monoclinic AgBS<sub>2</sub> (C2/c) | LDA | electron effective mass m*: 0.71 mₑ